monoclinic Mo3Cu (P2/m) by PET-OMat-S (machine-learned potential) (remark: without LO-TO splitting) -> highest zone-center phonon 226 cm-1
HfTiSi (Fmmm) by PBEsol (remark: without LO-TO splitting) -> highest zone-center phonon 399 cm-1